Simulation summary

formula & symmetry & case & method & result \\
\hline
B2 TiZn & Pm-3m & +1.6% biaxial strain in the (001) plane, other dimensions held & GGA-PBEsol & lowest zone-center optical phonon frequency (negative if imaginary) 217.2 cm⁻¹ \\
Na3VO4 & I-42m & +2.4% biaxial strain in the (001) plane & r²SCAN & lowest zone-center optical phonon frequency (negative if imaginary) 141.6 cm⁻¹; direction-averaged optical dielectric constant 2.560; orientationally averaged refractive index in the long-wavelength limit 1.600; birefringence (n_e − n_o) -0.006 \\
As2 In3 P1 & I-4m2 & - & GGA-PBE & lowest zone-center optical phonon frequency (negative if imaginary) 49.09 cm⁻¹ \\
Hg2 Mg2 Se3 Te1 & Cm & - & PET-MAD-S 1.6 (machine-learned potential) & lowest zone-center optical phonon frequency (negative if imaginary) 22.07 cm⁻¹ \\